Computed values

DFT-PBEsol gives KVSe2 in R3m a cell volume per atom of 22.9 Å³/atom.

PBE+D3(BJ) predicts that HfPtSe4 in P2/m has a lattice parameter a of 5.881 Å, a b-axis length of 3.743 Å, a unit-cell parameter c of 6.110 Å, a ρ_calc of 8.520 g cm⁻³, a mean nearest-neighbour (NN) spacing of 2.575 Å and a lattice angle β of the conventional cell of 92.20 °.

SevenNet-l3i5 (machine-learned potential) gives LiIrF6 in R-3 a formation energy of -1.94 eV atom⁻¹.

rev-vdW-DF2 predicts that MgZnO2 in P3m1 (+1.2% [0001] uniaxial strain) has a cell volume per atom of 12.4 Å³/atom.

DFT (r2SCAN) gives orthorhombic WP (+1% [100] uniaxial strain) a near-Fermi-level density of states (DOS, window half-width ≈ 0.2 eV) of 0.381 states/eV per atom.

DFT (r2SCAN) predicts that BaCo3Ru4O12 in Im-3 has a magnetic moment of 0.55 μ_B/atom.

MACE-MPA-0 (machine-learned potential) gives CrWVO6 in P-42_1m ((001) plane strained biaxially by -1.2%) a cell volume per atom of 11.0 Å³/atom.

hybrid DFT (HSE06) predicts that Al3PAs2 in P3m1 (-1.2% biaxial strain in the (0001) plane) has a computed band gap of 2.03 eV.

DFT-PBE gives CdCu in Amm2 a near-Fermi-level density of states (DOS, window half-width ≈ 0.2 eV) of 0.329 states/eV per atom and an average electron speed at the Fermi level of 12.14 10⁵ m/s.

PBEsol+D3(BJ) predicts that Ag3AsSe3 in R3c has a computed band gap of 0.76 eV.

DFT-PBEsol predicts that Zn6S2Se3Te in P3m1 ([0001], [1-100] shear strain component = +3%) (remark: doubtful: the gap is so narrow that the bands may be inverted) has a CBM effective mass of 0.11 mₑ.

MACE-MPA-0 (machine-learned potential) gives Hf3NbO8 in P4/mmm a Voigt–Reuss–Hill shear modulus of 102.0 GPa, a modulus of elasticity (Hill average) of 271.1 GPa, a stiffness matrix element C11 of 404.5 GPa, a stiffness matrix element C12 of 291.6 GPa, a stiffness matrix element C13 of 107.3 GPa and a stiffness matrix element C33 of 563.5 GPa.